DFT results

According to DFT (r2SCAN), Li5CSe2 (C2/m) has a cell volume per atom of 16.4 Å³/atom.